orthorhombic FePt5Ga2 (space group Cmmm, No. 65) by r2SCAN -> formation enthalpy -0.50 eV/atom
spinel MnRh2O4 by r²SCAN+U -> formation enthalpy -1.33 eV/atom
rhombohedral Sm3ScO6 (space group R-3, No. 148) by r2SCAN -> formation enthalpy -3.77 eV/atom
gamma-anhydrous calcium sulfate (space group P6222, No. 180) by r2SCAN -> formation enthalpy -2.38 eV/atom [measured: formation enthalpy = -1423.7 kJ/mol (soluble α, 298.15 K)]
Sr24Hf5SnO36 (space group P-3) by r²SCAN0 -> formation enthalpy -3.14 eV/atom
triclinic Rb3CrNb4(PO4)8 (space group P1, No. 1) by HSE06 -> formation enthalpy -2.47 eV/atom
monoclinic Nb2CuSi2 (space group C2/m, No. 12) by r2SCAN -> formation enthalpy -0.52 eV/atom
orthorhombic Sc5Se3 (space group Pnma, No. 62) by r2SCAN -> formation enthalpy -1.24 eV/atom
monoclinic ZnIrB4C16N16 (space group C2/m, No. 12) by r²SCAN+rVV10 -> formation enthalpy 0.27 eV/atom
cubic barium metatitanate by r²SCAN+rVV10 -> formation enthalpy -3.49 eV/atom [measured: BaTiO3 (P4mm): formation enthalpy = -1659.8 kJ/mol (298 K)]
Ti36Be (space group P-3m1), no spin by r2SCAN -> formation enthalpy 0.07 eV/atom
monoclinic FeNi15Sb4 (space group P21/m, No. 11) by r2SCAN -> formation enthalpy -0.08 eV/atom